DFT results

CaLaAg2Pb2 [P-3m1] | HSE | calculated band gap: 0.00 eV
Sc5Pt4Sn [P4/mmm] | HSE12s | near-Fermi-level density of states (DOS, window half-width ≈ 0.2 eV): 0.393 states/eV per atom
BaCa4Te3Se2 [Cm], +2.4% biaxial strain in the (010) plane | HSE | largest Se–ligand distance in the first coordination shell: 3.336 Å | perpendicular strain ε_⊥ along the (010) normal: -1.499 %
ErTi2Ga4 [I4/mmm], +1.5% biaxial strain in the (001) plane | GGA-PBEsol (remark: doubtful) | near-Fermi-level density of states (DOS, window half-width ≈ 0.2 eV): 2.093 states/eV per atom | degree of spin polarisation around E_F: -60.25 % | E_strain: 29.24 meV per atom
MnCo2Pt9 [P4/mmm] | HSE03 | near-Fermi-level density of states (DOS, window half-width ≈ 0.4 eV): 0.597 states/eV per atom | degree of spin polarisation around E_F: -3.93 % | maximum spin magnetic moment on a single atom: 4.337 μB
Cd5Zn2Se7 [R3m], +1.5% biaxial strain in the (0001) plane | HSE | calculated direct band gap: 1.551 eV | E_strain: 3.015 meV per atom | average in-plane stress (tensile positive): 1.338 GPa
NbSnPtSe6 [R3] | PET-OMat-S (machine-learned potential) (remark: doubtful: it includes the strain energy of another functional's geometry) | enthalpy of formation: -0.44 eV per atom
Sn4TiS4Se6 [P3m1] | PET-OMat-S+D3(BJ) (machine-learned potential) | Voigt–Reuss–Hill shear modulus: 18.05 GPa | Hill-averaged Young's modulus: 46.57 GPa | stiffness matrix element C11: 108.9 GPa | stiffness matrix element C12: 42.34 GPa | stiffness matrix element C13: 15.18 GPa | stiffness matrix element C33: 34.24 GPa
ruthenium(VIII) oxide [C2/c], at 1.5 GPa | r2SCAN+D3(BJ) | lattice parameter a: 8.937 Å | lattice constant b: 4.197 Å | unit-cell edge length c: 8.083 Å | density ρ: 4.048 g/cc | average nearest-neighbor distance ⟨d_NN⟩: 1.687 Å | shortest O–X distance (X in the first shell): 1.687 Å; vs expt.: RuO4 (monoclinic, C2/c) at ambient pressure: density = 3.29 g/cm³ (298 K)
PbCd2ZnSe4 [Cm], +1.6% biaxial strain in the (010) plane | HSE | largest Se–ligand distance in the first coordination shell: 2.863 Å | perpendicular strain ε_⊥ along the (010) normal: -1.499 %
Cu2MoTe4 [I-42m] | r2SCAN+rVV10 | lowest q = 0 optical phonon frequency ν_opt (minus sign if imaginary): 61.47 cm-1
CaSnC2O6 [R-3] | MGGAC | orientationally averaged effective hole mass (harmonic average): 3.174 m_e
wolframite-type gallium tantalate, -2% biaxial strain in the (010) plane | r²SCAN | E_strain: 10.41 meV per atom | average in-plane stress (tensile positive): -7.921 GPa
Li4YSc3Te8 [C2/m] | HSE | electron effective mass m*: 0.40 m_e
Y4CuO7 [C2/m] | MACE-MPA-0 (machine-learned potential) | lowest q = 0 optical phonon frequency ν_opt (minus sign if imaginary): 99.12 cm-1
Ag2CdGeO3Se [Cm] | GGA-PBEsol (remark: without LO-TO splitting) | highest-frequency Γ mode without LO–TO splitting: 696 cm-1